Calculated properties

When NaUVO6 (P3) is calculated with r2SCAN, the V/N is 13.5 Å3/atom.